{"compound": "hexagonal aluminium nitride", "space_group": "P6₃mc", "system": "wurtzite structure, in biaxial tension in (10-10), equal strains in the plane, free along its normal", "method": "HSE06 on r2SCAN geometries", "remark": "not checked against measurements", "ideal biaxial strength (estimated at r2SCAN's peak strain) [GPa]": 40.7}